Within r²SCAN, nickel substituted for silicon at the (011) twin boundary in C54-structured TiSi2 (most stable site, one solute atom per 1.13 nm², with a the shortest axis and c the longest) is found to have a distance from the Ni solute to the nearest Si atom of 2.24 angstrom, a distance from the Ni solute to the nearest Ti atom of 2.53 angstrom, a Bader charge on the Ni solute atom of -0.63 e and a nickel solute atomic volume from Voronoi analysis of 13.5 Å^3.